DFT results

[HSE06] zinc-blende Si0.5Ge0.5, zinc substituting for silicon (ZnSi), an ordered alloy, charge 0, spin 1, about C3v symmetry, nucleus: Ge with 1 Zn at 2.37 Å and 3 Si at 2.39 Å, 3.99 Å from the atom with the most spin (remark: probably depends on the cell's size; rough, as it's sensitive to the k-mesh; the isotropic part lacks core polarization): germanium-73 hyperfine tensor eigenvalue closest to zero = 3.61 MHz, germanium-73 hyperfine tensor eigenvalue with the middle absolute value = 3.61 MHz, largest-magnitude principal value of the ⁷³Ge hyperfine tensor = 4.62 MHz
[HSE06] diamond-cubic germanium (No. 227), interstitial vanadium atom, at the measured lattice, charge +2, spin 3/2, about Td symmetry, nucleus: Ge with 4 Ge at 2.44 to 2.45 Å, 6.19 Å from the atom with the most spin, mean of 12 alike (remark: the isotropic part lacks core polarization): germanium-73 hyperfine tensor eigenvalue closest to zero = -0.57 MHz, germanium-73 hyperfine tensor eigenvalue with the middle absolute value = -0.58 MHz, largest-magnitude principal value of the ⁷³Ge hyperfine tensor = -0.65 MHz
[HSE06] tetragonal germanium dioxide, zinc substituting for germanium (ZnGe), charge 0, spin 1, about Cs symmetry, nucleus: Ge with 6 O at 1.82 to 1.95 Å, 1.95 Å from the atom with the most spin (remark: the isotropic part lacks core polarization): germanium-73 hyperfine tensor eigenvalue closest to zero = 6.37 MHz, germanium-73 hyperfine tensor eigenvalue with the middle absolute value = 6.68 MHz, largest-magnitude principal value of the ⁷³Ge hyperfine tensor = 6.93 MHz